At the r²SCAN+rVV10 level, Fm-3m Co2MnSn(110) on F-43m InAs(110) (remark: this method failed a lab check: work of separation) shows a work of separation per unit area of 1.83 J/m^2.

At the a dielectric-dependent hybrid + spin-orbit coupling level, KTa0.5Nb0.5O3/AgTaO3 on KTa0.5Nb0.5O3(001) shows a valence band offset (KTa₀.₅Nb₀.₅O₃ relative to AgTaO₃) of -0.579 eV, a computed Eg(KTa₀.₅Nb₀.₅O₃) of 3.288 eV and a computed Eg(AgTaO₃) of 3.228 eV.

According to r²SCAN+rVV10 with HSE06 band edges, WSi₂ (101) on top of rhombohedral MoS₂ (0001) (remark: this method failed a lab check: a barrier's change between two metals on one substrate) has a Schottky barrier Φn of 0.87 eV and a Schottky barrier Φp of 0.55 eV.

At the DFT (r2SCAN) level, the crystalline Zr–amorphous ZrO₂ interface (remark: a learned potential made the glass; this method failed its lab check) shows an eWF of 3.576 eV.